Calculated properties

Task: estimate the PBEsol on HSE06 geometries result for a fluorine–magnesium defect pair (F(O)–Mg(Al)) in theta-Al2O3 (charge state +1, S = 1/2, at the O site coordinated by 3 Al (mean bond length 1.83 Å) and the Al site coordinated by 6 O (mean bond length 1.93 Å), approximately C1 symmetry) (remark: HSE06, which gave the structure, may spread the hole too far).
Answer: net spin on all the Al atoms -0.01 electrons, net spin on all the F atoms 0.00 electrons, net spin on all the Mg atoms 0.00 electrons and net spin on all the O atoms 1.01 electrons

Q: What does HSE06 give for a boron–boron defect pair (B(Al)–B(Al)) in wurtzite AlN (defect charge +1, electron spin 1/2, point symmetry ~C1)?
A: The net spin on all the Al atoms is 0.01 electrons, the net spin on all the B atoms is -0.01 electrons and the net spin on all the N atoms is 0.99 electrons.